At the r2SCAN+rVV10 level, the strontium tin sulfide SrSnS2 (P21/c, No. 14) shows an energy to give off solid S of 1.07 eV per S atom and a mass that the first step gives off as S of 11.9 %.
According to r2SCAN+rVV10, the rubidium lanthanum sulfide RbLaS2 (R-3m, No. 166) has an energy to give off solid S of 3.83 eV per S atom and a mass that the first step gives off as S of 11.1 %.
At the r2SCAN+rVV10 level, the indium niobium molybdenum sulfide InNbMo2S6 (P-62m, No. 189) (remark: the crystal is unstable) shows an energy to give off solid S of 1.45 eV per S atom.
At the r2SCAN+rVV10 level, the potassium yttrium sulfide KYS2 (R-3m, No. 166) shows an energy to give off solid S of 4.21 eV per S atom and a mass that the first step gives off as S of 16.7 %.
According to r2SCAN+rVV10, Cs2CuPaS4 (Fddd) (remark: the crystal is unstable) has an energy to give off solid S of -2.96 eV per S atom.
At the DFT-r2SCAN level, the sodium copper hafnium sulfide NaCuHfS3 (Cmcm, No. 63) (remark: the crystal is unstable) shows an energy to give off solid S of 0.94 eV per S atom.
According to r2SCAN+rVV10, sulvanite (Cu3S4V) has an energy to give off solid S of 0.94 eV per S atom and a mass that the first step gives off as S of 23.1 %.
According to r2SCAN+rVV10, AsLa2RbS2 (P-3m1, No. 164) (remark: the crystal is unstable) has an energy to give off solid S of 3.50 eV per S atom.